PET-OMAD-S (machine-learned potential) predicts that Sc2TaNbN4 (P3m1) (P3m1 order with 20% unlike pairs) has a relative energy taking the P-6m2 atomic ordering with 40% unlike-species pairs as zero of 165.6 meV/atom.